Within r²SCAN, a single Mo interstitial in low-density amorphous SiO₂ (charge +1, mean over cells' lowest sites) (remark: the glass is a bond-switching model) is found to have a Bader charge of Mo of 0.88 e and a total spin moment of the cell of 5 Bohr magnetons.

Within RPBE//rev-vdW-DF2, the reaction MoCp2Cl2* → MoCp2Cl* + Cl* on Mo(110) precovered with 6.8 Cl per nm² (1.75 nm² cell) (remark: an adsorbed state may be short-lived; no saddle, as the path falls straight to the products; the reactant is unbound in this method, so this means little) is found to have a barrier along the proposed path, relative to the adsorbed reactant of 0.07 eV.

O_i at the SiO₂/GaN interface for both polarities of GaN (6.2 Å into the amorphous SiO2 from interface 1, the Ga face, (0001), of GaN against SiO2, bonded to 1 O + 1 Si at charge +1, bonded to 1 Ga + 1 Si at charge -2) was studied in HISS (remark: one site in one model; its depth differs with its charge; the same calculation in HSE06 missed its lab check), where its ε(+1/0) − E_VBM, GaN equals 0.33 eV, its ε(0/-1) − E_VBM, GaN equals 1.71 eV and its ε(-1/-2) − E_VBM, GaN equals 3.03 eV.

the gas-phase dissociation Hf(OMe)4(NCMe)⁻ → Hf(OMe)3(NCMe)⁻ + OCH3 (NCMe: acetonitrile) was studied in ωB97M-V//ωB97X-D3(BJ) (remark: not checked against measurements; the ion may have a lower form), where its ΔE_diss(0 K) equals 3.00 eV.

Within G0W0@ωB97X-D3(BJ)//ωB97X-D3(BJ), gaseous Zr(NMe2)2(OH)2 (name: bis(dimethylamido)dihydroxozirconium) (remark: not checked against measurements) is found to have a binding energy of occupied level 1 counted down from the HOMO, degenerate levels counted once of 8.0 eV, a binding energy of occupied level 2 counted down from the HOMO, degenerate levels counted once of 8.3 eV, a binding energy of occupied level 3 counted down from the HOMO, degenerate levels counted once of 10.6 eV, a binding energy of occupied level 4 counted down from the HOMO, degenerate levels counted once of 10.8 eV, a binding energy of occupied level 5 counted down from the HOMO, degenerate levels counted once of 11.1 eV and a binding energy of occupied level 6 counted down from the HOMO, degenerate levels counted once of 11.5 eV.

the reaction Ni(CH2CHCH2)(Cp)* → Ni(CH2CHCH2)* + (Cp)* on Ni-terminated δ-Ni2Si(100) (axes b < a < c) precovered with 4.8 I per nm² (1.05 nm² cell) was studied in harmonic transition-state theory on rev-vdW-DF2 (remark: this method missed its lab check on clean surfaces' barriers; the layer rearranges into a higher form than its reference, and a lower one may exist; may be too fast, as any rise to the separated fragments isn't counted), where its log10 of the forward rate coefficient in s⁻¹ at 200 °C equals 2.5, its log10 of the forward rate coefficient in s⁻¹ at 300 °C equals 4.0, its log10 of the forward rate coefficient in s⁻¹ at 400 °C equals 5.1 and its log10 γ (reaction probability per gas-phase collision with the surface, no blocking by the layer, 300 °C) equals -6.8.

Palladium incorporated on the germanium sublattice in α-quartz GeO₂ was studied in r²SCAN, where its QTAIM charge of the Pd atom with the defect in the -4 charge state equals 0.59 e.

Within HISS + one-dimensional multiphonon theory with HSE06 coupling, a substitutional palladium impurity in alpha-Ge (net spin 0 μB at charge 0 and 1 μB at charge -1) (remark: the spin is unsure; the carrier changes its orbital on the way; from an extrapolated curve; other routes probably dominate; such values missed their lab check badly, and real capture can be far faster) is found to have a direct nonradiative multiphonon electron capture cross section at room temperature, initial charge state 0 of 3.7e-22 cm².

the gas-phase dissociative electron attachment e⁻ + TiCl3(dmp) → TiCl2(dmp)⁻ + Cl (dmp: 3-dimethylaminopropyl) was studied in PBE0-D3(BJ)//ωB97X-D3(BJ) (remark: not checked against measurements), where its 0 K thermochemical limit for the reaction equals 2.85 eV.

Within TASK on r²SCAN+rVV10 geometries, a shorted capacitor of polar (Pca21) HfO2 (001) between Mo(110) electrodes (8 cation planes thick, bcc Mo strained to fit the film, abrupt single-domain model, polarization counted from cubic fluorite, with 1/2 O removed and 1/2 N added for each outermost cation at its top interface, polarized away from the top interface) (remark: not checked against measurements) is found to have an electric field across the film thickness (negative when opposing the polarisation) of 1.6 MV/cm.

Within r²SCAN, an O atom (bonded to 3 Ga at 1.85 to 1.90 Å) (the lower in coupling of 2 such) in amorphous oxide of Ga and Zn in the atomic ratio 5:1 (defect-free, quenched sample 3) (remark: such values missed their lab check; a learned potential made the glass) is found to have a ¹⁷O NMR quadrupolar coupling parameter C_Q of 5.04 MHz and a quadrupolar asymmetry of 0.51.

Within r²SCAN+rVV10, the reaction CoCp(CO)2 → Co(C5H5)(CO)* + CO* (dissociative adsorption) on bare Cu(110) (1.08 nm² cell) (remark: a structure isn't fully relaxed) is found to have a ΔZPE of the transition state relative to the separated reactants of -0.09 eV.

atomic F adsorbed on Si-terminated C54-TiSi2(111) precovered with 15.4 F per nm² (1.36 nm² cell) was studied in r²SCAN+rVV10//rev-vdW-DF2 (remark: the same calculation in rev-vdW-DF2 missed its lab check on clean surfaces; the surface itself rearranges; the layer rearranges into a lower form than its reference; an adsorbed state may be short-lived; the layer has a lower arrangement that the search missed; may include a further rebuilding of the surface), where its surface binding energy of the adsorbate, Eb (negative if bound) equals -5.26 eV.

the aqueous oxidation of the Ge-Si bond of Ge(SiH3)3-SiH3 (a cluster model of SiGe) by H2O2 with NH3 (3 further explicit waters, etchant at 1 mol/L, its parts already together, multistep oxidation) was studied in r²SCAN-D4/SMD//B3LYP-D4 (remark: this method missed its lab check), where its Gibbs free energy of the product complex relative to the separated reactants at 25 °C equals -371.1 kJ/mol.

the gas-phase protolysis SiH3N(CH3)2 + HN(CH3)2 → SiH2(N(CH3)2)2 + H2 was studied in ωB97X-D3(BJ), where its change in entropy from reactants to products at 298 K and 1 bar equals -54.6 J/(mol K) and its reaction zero-point energy change ΔE_ZPE equals -18.8 kJ/mol.

A C atom (in CH3; bonded to 3 H, and to 2 Rh of the surface) of the adsorbed product of the step AlMe3 → AlMe2* + Me* on clean Rh(111) (coverage 1.01 per nm²) was studied in r²SCAN+rVV10 (remark: the product may have lower forms), where its C-H bond length (min) equals 1.09 Å, its maximum bond distance r_max(C–H) equals 1.16 Å, its shortest C(adsorbate)–Rh(surface) bond length equals 2.12 Å, its longest adsorbate–surface C–Rh bond equals 2.35 Å and its height relative to the topmost heavy atom of the surface before adsorption equals 1.9 Å.